Compound & Space group & Theory & Result \\
\hline
BaIn$_2$O$_4$ & #11 & r²SCAN & energy above hull 0.0 meV/atom; cohesive energy 4.77 eV/atom; density 6.50 g/cm³ \\
La$_2$Zr$_2$O$_5$S$_2$ & #139 & r²SCAN & energy above hull 0.0 meV/atom; cohesive energy 6.99 eV/atom; density 5.07 g/cm³ \\
RhSnS & #14 & r²SCAN & energy above hull 0.0 meV/atom; cohesive energy 4.49 eV/atom; density 7.49 g/cm³; formation energy with spin-orbit coupling -0.605 eV/atom \\
Sr$_2$PdTiO$_6$ & #87 & r²SCAN & energy above hull 4 meV/atom; cohesive energy 5.48 eV/atom; density 5.90 g/cm³ \\